Calculations on W on Ga's site with added F near the interface of amorphous Al2O3 on amorphous InGaZnO4 (2.4 Å into the amorphous InGaZnO4 from interface 1) with DFT-HSE06 (remark: one site in one model; includes a wider rearrangement of the stack; not checked against measurements) yield a F dissociation energy to interstitial F 6.3 Å into a-InGaZnO₄, EF at the VBM of a-InGaZnO₄ of 1.70 eV.